amorphous Al₂O₃ with 7.2×10¹⁴ OH/cm², reaction OH* + aniline → NHPh* + H2O, in-plane cell area 1.11 nm²
functional: r2SCAN+rVV10
remark: one patch of a glass that a learned potential made; the slab has a lower form
length of the new Al-N bond in the product: 1.82 Å

a-Si₃N₄ with an areal density of 4.3 per nm² for NH₂ and 4.3 per nm² for NH, reaction N-H* + AlEt3 → N-AlEt2* + C2H6 (AlEt3 = triethylaluminium), in-plane cell area 1.16 nm²
functional: r2SCAN+rVV10
remark: its edge-sharing tetrahedra may be unusually reactive; one patch of a glass that a learned potential made; the slab has a lower form
length of the new Al-N bond in the product: 1.78 Å